M-phase (P21/c) Hf0.5Zr0.5O2 (-111) film with 6 layers of metal ions and vacuum on both sides, Hf and Zr in alternate planes, bare, doped with 2 Dy for Hf and 1 O vacancy per 44 Å² cell, dopants in the outermost cation layer
functional: one-shot HSE06 on r2SCAN+rVV10 orbitals and geometries
remark: the same calculation in r2SCAN+rVV10 missed its lab check
Dy segregation energy relative to the film centre, negative when favourable: -1.002 eV per Dy

unsupported 6-cation-layer ZrO2 (101) slab cleaved from the tetragonal P42/nmc phase, indexed on a 3.6 × 3.6 × 5.2 Å cell, bare, doped with 2 Dy for Zr and 1 O vacancy per 45 Å² cell, dopants in the outermost cation layer
functional: LDA on r2SCAN+rVV10 geometries
remark: the same calculation in r2SCAN+rVV10 missed its lab check; the doped film is only metastable with the dopants in the middle
Dy segregation energy relative to the film centre, negative when favourable: -0.422 eV per Dy